Calculations on the reaction CCCHCHCHCC* → CCHCHCHCC* + C* on Rh(100) with rev-vdW-DF2 (remark: not checked against measurements) yield a ΔE of reaction with adsorbates at infinite separation of -0.51 eV. Calculations on an O atom (bonded to 1 Ga and 3 Zn; 3.20 Å from the defect) at an O vacancy (charge +2; the missing O was bonded to 2 Ga and 2 Zn; nearest metals Ga at 2.2 Å, Zn at 2.4 Å, Zn at 2.5 Å, Ga at 2.6 Å and Ga at 3.2 Å) in amorphous Ga-Zn-O with Ga:Zn = 1:1 with LAK on r2SCAN geometries (remark: such values missed their lab check; a learned potential made the glass) yield a nuclear quadrupole coupling constant C_Q of ¹⁷O of 2.28 MHz. Calculations on B/Gd co-doped zinc-blende AlN (4.17% B and 4.17% Gd, as fractions of cation sites) (zero pressure, one Al$_{44}$B$_2$Gd$_2$N$_{48}$ SQS) with r2SCAN+rVV10 yield an effective number of nearest neighbors of Al of 4.0, an average bond length of Al of 1.893 Å, an effective number of nearest neighbors of Gd of 4.0, an average bond length of Gd of 2.197 Å, an effective number of nearest neighbors of B of 3.9 and an average bond length of B of 1.675 Å. With r2SCAN+rVV10//rev-vdW-DF2, we obtain for HCO adsorbed on Ru(0001) precovered with 2.9 tmm per nm² (1.02 nm² cell, tmm: trimethylenemethane) (remark: the same calculation in rev-vdW-DF2 missed its lab check on clean surfaces; an adsorbed state may be short-lived) a ΔE$_{form}$ with CH$_4$, H$_2$O and H$_2$ gases as the energy reference of 1.52 eV and a shift in adsorption energy vs. the clean surface (positive if weaker) of 0.29 eV. Calculations on an As vacancy in the interfacial region between HfO$_2$ and the Ga-terminated GaAs(001) substrate (depth 1.8 Å into GaAs from interface 1 (top cation-terminated GaAs(001)/HfO$_2$ interface), bonded to 4 Ga) with HSE (remark: one site in one model) yield a total spin magnetization in charge state +3 of 0.00 μ_B and a d(Ga–Ga), shortest across the vacancy in the +3 charge state of 4.72 Å. With DLPNO-CCSD(T)/CBS//B3LYP-D4 plus ωB97M-V/SMD solvation, we obtain for the aqueous cleavage of the Si-H bond of Si(OSiH3)(SiH3)2-H (a cluster model of silicon's native oxide) by acid hydrolysis with H3O⁺ (direct reaction in 1 M etchant without forming an adduct, 3 extra explicit solvent waters) (remark: this method missed its lab check; a structure keeps a stray imaginary mode; probably too high, as the hydronium must stay beside the bond) a Gibbs energy of activation Δ‡G from separated reactants (silicon–oxygen bond formation, silicon–hydrogen bond cleavage and 3 hydrogen transfers, T = 25 °C) of 140.6 kJ/mol. Calculations on phosphorus trapped by the silicon vacancy in CoSi (cobalt monosilicide) in P2$_1$3, cubic with RPBE on rescaled r2SCAN geometries (remark: not checked against measurements) yield a log10 of the vacancy concentration per host atom required to trap 50% of the P at 100 °C of -98.3, a log10 of the vacancy concentration per host atom required to trap 50% of the P at 400 °C of -54.5 and a log10 of the vacancy concentration per host atom required to trap 50% of the P at 800 °C of -34.2. Calculations on gaseous WCl5(thf) (name: pentachloro(tetrahydrofuran)tungsten) with G0W0@ωB97X-D3(BJ)//ωB97X-D3(BJ) (remark: not checked against measurements) yield an IE of occupied level 7, numbered from the top with degenerate levels merged of 12.4 eV, an IE of occupied level 8, numbered from the top with degenerate levels merged of 12.8 eV, an IE of occupied level 9, numbered from the top with degenerate levels merged of 13.0 eV, an IE of occupied level 10, numbered from the top with degenerate levels merged of 13.1 eV, an IE of occupied level 11, numbered from the top with degenerate levels merged of 13.2 eV and an IE of occupied level 12, numbered from the top with degenerate levels merged of 13.2 eV. Calculations on the band of the O-H stretch of hydrogen-bonded OH bonded to Si (the higher in wavenumber of 2 such; one mode per cell) at the reacting site after the step O-MoCl4* + H2O → O-MoCl3(OH)* + HCl (earlier: MoCl5 binds at O-H and loses Cl as HCl) on (101) surface of α-cristobalite SiO$_2$ with 4.9 Q³ silanols/nm² (1.6 nm² surface cell) with r2SCAN+rVV10 (remark: such values missed their lab check in r2SCAN+rVV10; the product may have lower forms) yield a harmonic normal-mode frequency of 3651 cm^-1 and a harmonic wavenumber after deuteration (H → D) of 2660 cm^-1. With ωB97M-V/SMD//B3LYP-D4, we obtain for the reaction in which HF$_2$⁻, accompanied by NH$_4$⁺, splits the Si–N bond of the silicon nitride model fragment Si(NH$_2$)$_2$(OH)-N(SiH$_3$)$_2$ in an aqueous medium (associative route in 1 M pre-associated etchant with 3 extra explicit solvent waters) (remark: this method missed its lab check) an electronic energy ΔE of the third reaction intermediate (adduct) measured from the separated reactants of -144.1 kJ/mol, an electronic energy of the 4th TS (H is transferred) minus the sum of the electronic energies of the isolated reactants of -86.5 kJ/mol, an electronic energy of the fourth intermediate (an adduct) with respect to the isolated reactants of -99.2 kJ/mol, a ΔE$_{TS5}$ for H transfer vs. separated reactants of -60.6 kJ/mol, an electronic energy of the fifth intermediate (adduct) relative to the separated reactants of -82.1 kJ/mol and an E$_{el}$(TS6) − E$_{el}$(separated reactants) for Si-N cleavage of -63.9 kJ/mol. Calculations on the etch step (*C)2(*CH)CH + Br(g) → (*C)2(*CH)C• + HBr(g) (Br• taking H) on 2×1 dimer-reconstructed diamond(100) surface, one H per dimer atom (1.01 nm² supercell) with HSE06-D3(BJ)//r2SCAN+rVV10 (remark: not checked against measurements; without the halogen atom's spin-orbit coupling) yield a reaction energy from the separated reactants to the separated products of 0.69 eV. Calculations on the germanium–germanium complex (Ge$_{\mathrm{Al}}$–Ge$_{\mathrm{Al}}$) in corundum (alumina) (charge -1, spin 1/2, about C1 symmetry, nucleus: Ge with 6 O at 1.90 to 2.14 Å, part of the defect and with the most spin) with r2SCAN on HSE06 geometries (remark: this charge is never the stable one; the isotropic part lacks core polarization) yield a ⁷³Ge isotropic HF parameter a of -1468 MHz and a ⁷³Ge axial hyperfine parameter b (defined by A∥ = a + 2b) of -3.15 MHz. Calculations on the yttrium–nitrogen complex (Y$_{\mathrm{Hf}}$–N$_{\mathrm{O}}$) in ferroelectric orthorhombic hafnium oxide (most stable configuration of each charge state) with r²SCAN (remark: not checked against measurements) yield a V$_{rel}$ (q = +2, E$_F$ = VBM) of 12.1 Å³, a relaxation volume for q = +2, E$_F$ at the CBM of 15.7 Å³, a sensitivity of the defect formation energy to biaxial tensile strain in the (001) plane, charge state +2, electron chemical potential at the VBM of -260 meV/% and a dE^f/dε under [100] uniaxial tension, charge state +2, E$_F$ = E$_V$ of -48 meV/%. With HSE, we obtain for H_O (one H on an O site) in amorphous In-Al-Zn oxide with In:Al:Zn = 3:1:2 (remark: a learned potential made the glass; not checked against measurements; the RPA puts such levels lower in energy; some of its traps are shallow in r2SCAN, and may ionise in a larger cell; at some sites another trap is over 1 eV lower) a standard deviation of the ε(+1/-1) transition level across defect sites of 0.16 eV and a std. dev. of ε(+1/-1) across sites, each charge state taken after any hop to lower energy of 0.23 eV. Calculations on a free-standing TiO$_2$(110) thin film (rutile, P42/mnm, 6 cation layers) (2 × 1 lateral supercell, no passivation, Ta_Ti ×1 and N_O ×1 per 38 Å² cell, dopants in the mid-slab layers) with r2SCAN+rVV10 (remark: not checked against measurements) yield a smallest Ta-to-N distance r$_{min}$ of 2.01 Å and an average change in the vectors between bonded atoms far from any dopant of 0.01 Å. Calculations on phosphorus on Co sites in the B20 CoSi(001) / N-terminated TiN(111) coincidence interface (1.15 nm² of interface per solute atom, surface cell ratio 6:15, relative rotation 0°, residual TiN strain 1.5% / -2.4%) with RPBE (remark: not checked against measurements; an idealized interface, with no sites tried inside the TiN; the host has moments that may be an artifact; the interface was relaxed in a higher electronic state; the solute relaxes over 1 Å off that site) yield a segregation energy at the most stable site, relative to a substitutional site in bulk CoSi (negative = favorable segregation) of -3.19 eV.